cubic BaSrHf₂O₆ (space group #225), -2.4% biaxial strain parallel to (001) by PBE => energy difference ΔE with respect to the unstrained lattice 21.61 meV/atom, average in-plane stress (tensile positive) -10.21 GPa
α-silicon nitride, +1.6% biaxial strain parallel to (112̄0) by PBE (remark: doubtful) => energy difference ΔE with respect to the unstrained lattice 7.468 meV/atom
orthorhombic SiSn (space group #44), +2% axial strain in the [100] direction by PBEsol => energy difference ΔE with respect to the unstrained lattice 3.093 meV/atom, tension-positive uniaxial stress 1.835 GPa
rhombohedral Co₄GeSi₃ (space group #146), -2.25% biaxial strain parallel to (0001) by GFN1-xTB (tight binding) => energy difference ΔE with respect to the unstrained lattice 10.12 meV/atom, average in-plane stress (tensile positive) -6.516 GPa
cubic antiperovskite lithium oxychloride, +0.75% biaxial strain parallel to (111) by PBEsol => energy difference ΔE with respect to the unstrained lattice 0.310 meV/atom, average in-plane stress (tensile positive) 0.973 GPa
rhombohedral EuPbS₂ (space group #166), -4.5% biaxial strain parallel to (0001) by SevenNet-l3i5 (machine-learned potential) => energy difference ΔE with respect to the unstrained lattice 26.74 meV/atom, average in-plane stress (tensile positive) -3.722 GPa
2H-tin disulfide, +1% biaxial strain parallel to (0001) by PBE+D3(BJ) => energy difference ΔE with respect to the unstrained lattice 1.868 meV/atom, average in-plane stress (tensile positive) 1.398 GPa
WMoTe₄, two-dimensional structure, biaxial in-plane strain ε = -0.8% by Stillinger-Weber (force field) => energy difference ΔE with respect to the unstrained lattice 1.568 meV/atom, mean normal membrane stress (tension positive) -0.867 N/m
hexagonal LaCu₂ (space group #191), -1.5% biaxial strain parallel to (112̄0) by PET-OMat-S (machine-learned potential) => energy difference ΔE with respect to the unstrained lattice 1.903 meV/atom, average in-plane stress (tensile positive) -0.960 GPa
trigonal GST-147, +1.2% biaxial strain parallel to (0001) by rev-vdW-DF2 => energy difference ΔE with respect to the unstrained lattice 1.882 meV/atom, average in-plane stress (tensile positive) 0.791 GPa
tetragonal TiSi₂C₃ (space group #119), -2% biaxial strain parallel to (001) by PBE => energy difference ΔE with respect to the unstrained lattice 9.959 meV/atom, average in-plane stress (tensile positive) -7.180 GPa
trigonal Ba₃SrNb₂O₉ (space group #164), shear strain of +4.5% between the [11̄00] and [112̄0] directions by PET-MAD-S 1.6 (machine-learned potential) => energy difference ΔE with respect to the unstrained lattice 6.349 meV/atom, σ_shear 2.879 GPa